Computed values

crystal	symmetry	method	remark	result
MnCoPtNi9	P4mm, #99	MACE-MPA-0 (machine-learned potential)	-	compression modulus 205 GPa
MnFe2NiB2	Fmm2, #42	PET-OMat-S (machine-learned potential)	-	compression modulus 222 GPa
BiSbO4	P21/c, #14	SevenNet-0 (machine-learned potential)	-	compression modulus 80 GPa
W3SnS8	P-6m2	LDA	doubtful: it includes the strain energy of another functional's geometry	ΔHf -0.80 eV atom⁻¹